Computed values

Formula, Symmetry, System, Method, Remark, net magnetic moment μ [μB per atom]
RuAg, Cmmm, at 3 GPa, DFT (PBEsol), doubtful, 0.24
V₂Sn₃S₈Se₂, P3m1, biaxially strained by +3% in the (0001) plane, PBE+D3(BJ), -, 0.15